DFT-r2SCAN run on triclinic Mn40Fe15Be (space group P1, triclinic) finished: calculated band gap Eg = 0.00 eV